Simulation summary

- MgZn7Se8 (F-43m), substitutional potassium on the magnesium site (KMg), ordered alloy, under the most favorable growth conditions for the defect, Δμ_K = -2.18 eV and Δμ_Mg = -2.81 eV relative to the elemental phases: r²SCAN with HSE06 band edges + a polaron self-interaction correction (remark: not converged with the cell's size; not checked against measurements) ΔE_f(q = 0) with the Fermi energy at the VBM 2.42 eV
- substitutional Sb on the Ni site in amorphous Ni50Zr50, avg. over sites: PBEsol on r²SCAN geometries (remark: not checked against measurements; a learned potential made the glass; only 1 site gave a value; sites were chosen for an easy hop of the host's atom) binding energy to a neighboring Ni vacancy (positive = attractive) -0.12 eV, activation barrier for a jump into an adjacent vacant Ni site 0.68 eV